| Crystal | Case | Method | Remark | Result |
|---|---|---|---|---|
| amorphous SiO2 bearing 4.1 OH groups per square nanometer | surface O atom (bonded to Si, and to Si of the adsorbate; 0.4 Å below the adsorbate-free surface's top heavy atom) beside the adsorbed product of the step O-H* + Si2Cl6 → O-Si(SiCl3)Cl2* + HCl (SiCl3 = trichlorosilyl), at a coverage of 0.69/nm² | PBEsol ΔSCF on r2SCAN+rVV10 geometries | its lab check passed, but had no case like this; one small patch, and a learned potential made the glass; the surface is metastable, as it has a lower form; the product may have lower forms | O 1s BE (vs. E_vac of the adsorbate-free surface, one-point calibration to experiment) 538.25 eV; O 1s binding energy shift relative to the substrate peak 0.09 eV |
| bare RuO2(110) | surface O atom (bonded to 2 Ru; level with the surface's top heavy atom; one of 6 alike) | r2SCAN ΔSCF on r2SCAN+rVV10 geometries | - | binding energy Eb of the oxygen 1s level with respect to the Fermi energy after calibration to one experimental line 528.42 eV; O 1s binding energy shift relative to the substrate peak -0.95 eV; ΔBE_initial(O 1s) vs. substrate peak -0.24 eV; O 1s XPS shift due to final-state effects, measured from the substrate's own peak -0.71 eV |
| bare Rh(111) | O atom (in CO; bonded to C; one of 2 alike) of reacted Mo(CO)6 (split into C4MoO4 (on Rh) and 2 × CO (on Rh)), coverage 1.01 per nm² | RPBE ΔSCF on r2SCAN+rVV10 geometries | its lab check passed, but had no case like this; other products may be lower | binding energy Eb of the oxygen 1s level with respect to the Fermi energy after calibration to one experimental line 530.29 eV |
| bare (111) surface of cubic bixbyite Y2O3 | surface O atom (bonded to H and 3 Y; 0.2 Å above the adsorbate-free surface's top heavy atom) beside reacted acetic acid (split into C2H3O2 (on Y) and H (on O)), at a coverage of 0.52/nm² | PBEsol ΔSCF on r2SCAN+rVV10 geometries | its lab check passed, but had no case like this; other products may be lower | O 1s BE (vs. E_vac of the adsorbate-free surface, one-point calibration to experiment) 536.56 eV; O 1s binding energy shift relative to the substrate peak 2.52 eV |
| hydroxylated bixbyite In2O3(111), with 3.4 bridging OH per nm² | surface O atom (bonded to 4 In; 2.2 Å below the surface's top heavy atom; one of 3 alike) | HSE06 ΔSCF on r2SCAN+rVV10 geometries | - | O 1s core ionization energy (vacuum-level reference, calibrated using one measured peak) 533.52 eV; O 1s binding energy shift relative to the substrate peak -0.30 eV |
| chlorinated monoclinic HfO2(-111), with 2.3 terminal Cl and 6.9 bridging Cl per nm² | - | HSE06 ΔSCF on r2SCAN+rVV10 geometries | its lab check passed, but had no case like this | binding energy Eb of the 1s level of interior oxygen approximately 6 Å deep (with respect to the vacuum level, aligned to one measured peak) 537.04 eV |
| bare amorphous InGaZnO4 substrate | surface O atom (bonded to 3 Zn, and to Ga of the adsorbate; 1.7 Å below the adsorbate-free surface's top heavy atom) beside reacted GaEt3 (split into C4H10Ga (on O) and C2H5 (on Ga)), at a coverage of 0.86/nm² | HSE06 ΔSCF on r2SCAN+rVV10 geometries | its lab check passed, but had no case like this; one small patch, and a learned potential made the glass; other products may be lower | O 1s BE (vs. E_vac of the adsorbate-free surface, one-point calibration to experiment) 535.96 eV; O 1s binding energy shift relative to the substrate peak -0.09 eV |
| Mo(110), with half a layer of O in threefold hollows (2×1) | O atom (bonded to H and C; donating an H bond to O) of intact adsorbed acetic acid, coverage 0.89 per nm² | PBEsol ΔSCF on r2SCAN+rVV10 geometries | - | binding energy Eb of the oxygen 1s level with respect to the Fermi energy after calibration to one experimental line 533.39 eV |
| pristine (0001) facet of α-phase Al2O3 | O atom (in C3H5O2; bonded to C; accepting an H bond from O) of reacted EtCOOH (split into C3H5O2 (on Al) and H (on O)), at a coverage of 0.73/nm² | PBEsol ΔSCF on r2SCAN+rVV10 geometries | other products may be lower | O 1s BE (vs. E_vac of the adsorbate-free surface, one-point calibration to experiment) 537.09 eV; O 1s binding energy shift relative to the substrate peak 1.63 eV |
| H/Si0.5Ge0.5(100)-(2×1) with two H per dimer, one on each atom | O atom (bonded to 2 Si of the surface) of reacted N2O (split into N2 (with no bond to the surface) and O (on Si)), at a coverage of 0.82/nm² | HSE06 ΔSCF on r2SCAN+rVV10 geometries | one random arrangement of the alloy; other products may be lower | O 1s BE (vs. E_vac of the adsorbate-free surface, one-point calibration to experiment) 535.75 eV |
| AlN(10-10) with one OH adsorbed at each top-layer Al site and one H at each top-layer N site | surface O atom (bonded to 2 H and Al; donating an H bond to Cl, donating an H bond to O; 0.1 Å above the adsorbate-free surface's top heavy atom) beside reacted SiCl4 (split into Cl3Si (on O) and Cl (with no bond to the surface)), at a coverage of 1.08/nm² | PBEsol ΔSCF on r2SCAN+rVV10 geometries | its lab check passed, but had no case like this; the surface is metastable, as it has a lower form; other products may be lower | O 1s BE (vs. E_vac of the adsorbate-free surface, one-point calibration to experiment) 538.24 eV |
| TiN(111) covered by 2/3 ML O + 1/3 ML OH, both on the N sites that continue the bulk lattice | surface O atom (bonded to 2 H; accepting an H bond from O, donating 2 H bonds to O; 2.1 Å above the adsorbate-free surface's top heavy atom) beside reacted OH (split into O (on Ti) and H2O (with OH from the slab, with no bond to the surface)), at a coverage of 1.08/nm² | PBEsol ΔSCF on r2SCAN+rVV10 geometries | its lab check passed, but had no case like this; an idealized termination; other products may be lower | binding energy Eb of the oxygen 1s level with respect to the Fermi energy after calibration to one experimental line 533.50 eV |
| gaseous methoxytrimethylsilane (SiMe3(OMe)) | O atom (bonded to C and Si), single molecule in vacuum | r2SCAN ΔSCF on r2SCAN+rVV10 geometries | - | O 1s core ionization energy (vacuum-level reference, calibrated using one measured peak) 537.58 eV; O 1s CLS relative to O coordinated to 2 H in an isolated H2O molecule -2.32 eV; initial-state component of the O 1s binding energy shift with respect to O coordinated by 2 H atoms in gaseous H2O -0.59 eV; final-state term of ΔBE(O 1s) vs. gas-phase H2O (reference O bonded to 2 H) -1.73 eV |
| amorphous HfO2 between TiN(001) electrodes with 5.2 more O per nm² | mean line of the regular O atoms 3 to 5.5 Å from the metal in the amorphous HfO2 in a stack | LAK ΔSCF on r2SCAN geometries | one small model of the interface; the stack has a lower, rebuilt form; the oxide's binding energies are probably too high | binding energy of the oxygen 1s core level from the Fermi energy, calibrated using one experimental line 530.01 eV |
| clean (-111)-oriented monoclinic ZrO2 surface | surface O atom (bonded to 3 Zr, and to W of the adsorbate; 0.5 Å below the adsorbate-free surface's top heavy atom) beside reacted WF6 (split into F5W (on O and Zr) and F (on Zr)), at a coverage of 0.75/nm² | PBEsol ΔSCF on r2SCAN+rVV10 geometries | its lab check passed, but had no case like this; other products may be lower | O 1s BE (vs. E_vac of the adsorbate-free surface, one-point calibration to experiment) 535.88 eV; O 1s binding energy shift relative to the substrate peak 0.54 eV |
| bare NiAl(110) | O atom (in CO; bonded to C) of reacted CO2 (split into O (on Al and Ni) and CO (on Ni)), coverage 1.08 per nm² | r2SCAN ΔSCF on r2SCAN+rVV10 geometries | its lab check passed, but had no case like this; other products may be lower | binding energy Eb of the oxygen 1s level with respect to the Fermi energy after calibration to one experimental line 532.45 eV |